Calculated properties

DFT (r2SCAN) predicts that Nb2In7N (P-3m1, No. 164) has an enthalpy of formation of -0.25 eV per atom.
r2SCAN's bands fitted to HSE06's (with spin-orbit coupling) predicts that AuSiAs (R-3, No. 148) (temperature: 600, bands: hse06, doping: 21) has a bandgap of the input band structure (HSE06 with spin-orbit coupling, negative if the bands overlap) of 0.96 eV.
DFT (r2SCAN) predicts that RaIn4S7 (Pc, No. 7) has a magnetization M of 0.00 μB/atom.
DFT (r2SCAN) gives NiTaVO6 (C2/m) an elastic shear modulus of 80 GPa and a Young's modulus of elasticity of 205 GPa.
Boltzmann equation in r2SCAN+rVV10 predicts that AgInAl4Te8 (C2, No. 5) has an off-diagonal fraction κOD/κL at 300 K (BTE, r2SCAN) of 2.74 %, a max-to-min anisotropy ratio of the phonon thermal conductivity at 300 K from r²SCAN BTE calculations of 1.05, a lowest directional κL at 300 K (r2SCAN, phonon BTE) of 2.30 W/m-K, an average frequency-normalised phonon linewidth at 300 K (Boltzmann transport, r2SCAN) of 1.10 % and a r2SCAN BTE lattice thermal conductivity at 300 K, averaged over x, y and z of 2.37 W/m-K.
r2SCAN+U gives NaCuO2 (Pnma) a bulk elastic modulus of 71 GPa.
r2SCAN, from the Fermi surface gives CrB-type YSi an average Drude plasma frequency of 3.83 eV.
revTPSS gives Ag2BeSiSe4 (I-42m, No. 121) an enthalpy of formation of -0.29 eV per atom.
hybrid DFT (HSE06) gives SiS (Pmma, No. 51) a theoretical smallest valence-to-conduction band separation at the same k-point of 0.96 eV.
DFT (r2SCAN) gives the (110) surface of La5AuTe4 (I4/mmm) a surface energy per unit area of 0.48 J/m2.
DFT (r2SCAN) gives Mg5Ag2P4 (I-42m) a bulk elastic modulus of 66 GPa.
hybrid DFT (HSE06) gives CuB3S4 (C2/m, No. 12) a theoretical smallest valence-to-conduction band separation at the same k-point of 2.34 eV.
OFR2 predicts that Fe2MnGa (Fm-3m, No. 225) has a V/N of 11.1 Å³/atom.
hybrid DFT (HSE06) gives BaPbV2O7 (P21/c) a theoretical E_gap of 4.32 eV.
DFT (r2SCAN) gives the (11-20) surface of LaSi2 (P6/mmm) a work function φ of 3.51 eV.
r2SCAN with independent particles and HSE06's gap, where absorption reaches 1 per μm predicts that LaZnPO (P4/nmm, No. 129) (remark: 1.23 eV above the gap) has a photon energy at α = 1 × 10⁴ cm⁻¹ of 2.64 eV.
r2SCAN+U gives HfV3O6 (P1, No. 1) an elastic shear modulus of 90 GPa and a Young's modulus of elasticity of 235 GPa.
r2SCAN+rVV10 predicts that Hg2AsF6 (P321, No. 150) has an enthalpy of formation of -1.87 eV per atom.
r2SCAN+rVV10 gives Ag2ZnGeTe4 (Pc, No. 7) a V/N of 30.0 Å³/atom.
DFT (r2SCAN) gives Ag3Be8Ga2AlO14 (P-3m1, No. 164) (temperature: 300) an isotopically pure average lattice thermal conductivity at 300 K (r2SCAN, BTE) of 39.21 W/m-K, a relative weight of four-phonon processes in the scattering of heat-conducting phonons at 300 K (r2SCAN Boltzmann transport) of 5.8 % and a Λ50 at 300 K (phonon BTE, r2SCAN) of 29.0 nm.
DFT (r2SCAN) gives MgZnBe2S4 (I-4, No. 82) (temperature: 300, grain: 20) a lattice thermal conductivity along the most conductive direction at 300 K (BTE, r2SCAN) of 17.32 W/m-K, an isotopically pure average lattice thermal conductivity at 300 K (r2SCAN, BTE) of 17.46 W/m-K, a relative weight of four-phonon processes in the scattering of heat-conducting phonons at 300 K (r2SCAN Boltzmann transport) of 5.3 %, a Λ50 at 300 K (phonon BTE, r2SCAN) of 173.1 nm, a phononic thermal conductivity κph parallel to the crystallographic a axis at 300 K from the BTE at the r2SCAN level of 17.32 W/m-K and a b-axis lattice thermal conductivity at 300 K from the Boltzmann transport equation with r2SCAN of 17.32 W/m-K.
HSEsol gives Rb4LiSn8TeI3Cl16 (P1, No. 1) an ε_inf of 3.98.
DFT (r2SCAN) predicts that the (111) surface plane of Ta3Ge (Cmcm, No. 63) has a surface energy per unit area of 2.69 J/m2.
Boltzmann equation in PET-MAD, on a structure that the potential relaxed and DFT didn't gives Y2W2O9 (P21/c, No. 14) (temperature: 300) a relative coherence contribution to the lattice thermal conductivity at 300 K (BTE, machine-learned potential) of 19.00 %, a τ_4ph⁻¹/τ_tot⁻¹ for heat-carrying phonons at T = 300 K (machine-learned potential, Boltzmann equation) of 2.0 %, a thermal-conductivity-weighted median phonon mean free path at 300 K from the BTE with a machine-learning interatomic potential of 24.8 nm, an a-axis lattice thermal conductivity at 300 K (BTE, machine-learned potential) of 4.42 W/m-K, a MLIP-BTE κl ∥ b at 300 K of 2.08 W/m-K and a κph ∥ c (300 K, BTE, ML potential) of 3.20 W/m-K.